We ran DD-r2SCANH on O7 Sr1 V3 (Pmmn) and found that its calculated widest DOS gap near the Fermi level E_F is 4.454 eV, its calculated energy gap between occupied and unoccupied states is 4.454 eV and its maximum atom-resolved spin moment is 1.041 μB.
We ran r2SCAN+SOC on As2 Ba2 Pt1 (C2/m) and found that its near-Fermi-level density of states (DOS, window half-width ≈ 0.4 eV) is 0.419 states/eV per atom.
When In substituting for Bi in Ba3 Bi2 O9 Sc1 (P-3m1) (site fraction 1/4) is calculated with GGA-PBEsol (remark: doubtful: the average over energy may be far from the value at the Fermi level itself, and can even change the other way), the near-Fermi-level density of states (DOS, window half-width ≈ 0.4 eV) is 0.194 states/eV per atom.
We ran MACE-MPA-0 (machine-learned potential) on Bi1 Sc8 Sn3 (I4mm) and found that its G_Hill is 34.34 GPa, its VRH-averaged elastic modulus E is 85.44 GPa, its frequency of the highest optical mode at Γ in the computed cell is 206.1 cm^-1, its energy of mixing ΔE_mix (reference states: Sc2Sn and Sc2Bi, both in space group P4/nmm) is -1.618 meV per atom, its Poisson's ratio (Voigt–Reuss–Hill average) is 0.244 and its polycrystalline longitudinal sound velocity is 4.377 km/s.
We ran HSE on Ge2 Ir2 La1 Mg1 (P-3m1) (remark: doubtful: it includes the strain energy of another functional's geometry) and found that its ΔE_f is -0.7 eV per atom.
When Bi substituting for W (site 1 of 3) in VW3N4 (Pmm2) (1 in 12) is calculated with HSE, the substitution energy is 5.1 eV.
We ran HSE on a neutral Y-site vacancy (next to 16 Ga) in Ga7 Pd1 Y2 (P4mm) (supercell of 30 atoms) and found that its near-Fermi-level density of states (DOS, window half-width ≈ 0.4 eV) is 0.267 states/eV per atom.
When the (11-20) surface plane of Ba1 Ge1 Rh1 Sr1 (R3m) (6.5 Å thin film) is calculated with mBEEF, the near-Fermi-level density of states (DOS, window half-width ≈ 0.2 eV) is 0.787 states/eV per atom.